Simulation summary

CSe2 (Pa-3, #205), pressure: 1 GPa / HSEsol / theoretical band gap 2.89 eV